Computed values

When an O atom (bonded to 1 In, 1 Ga and 1 Zn at 1.81 to 2.10 Å) (the higher in coupling of 2 such) in low-density amorphous InGaZnO₄ (5.53 g/cm³) (non-defective cell, melt-quench realization 1) is calculated with LAK on r2SCAN geometries (remark: such values missed their lab check; a learned potential made the glass), the C_Q (e²qQ/h) of ¹⁷O is 4.62 MHz.